crystal & space group & method & K0 [GPa] \\
\hline
Ta2Mn3Ge & P63/mmc & DFT (r2SCAN) & 180 \\
RbZn13 & Fm-3c & DFT (r2SCAN) & 75 \\
Y2PTe & P6_3/mmc & r2SCAN+rVV10 & 80 \\
FeRhPt6 & P4/mmm & DFT (r2SCAN) & 253 \\
CaCu2GeS4 & I-42m & DFT (r2SCAN) & 64 \\
Zr4N3 & C2/m & DFT (r2SCAN) & 211 \\
Ga2TeSe2 & I4_1md & r2SCAN+rVV10 & 28 \\
ScRhPdPt & Pmmm & DFT (r2SCAN) & 193 \\
In2AsP & P-4m2 & r2SCAN+rVV10 & 65 \\
C12H16O2 & P-1 & r2SCAN+rVV10 & 12 \\
Ca4PdAu3 & Pmm2 & DFT (r2SCAN) & 53 \\
SrO2 & C2/c & DFT (r2SCAN) & 68 \\
Ti5Pd6Al & Immm & DFT (r2SCAN) & 164 \\
SrPtSn2Si & I4mm & DFT (r2SCAN) & 79 \\
Ba2AuZn3 & Fmmm & DFT (r2SCAN) & 37 \\
YSc2CuAl3Ge2 & Amm2 & DFT (r2SCAN) & 97 \\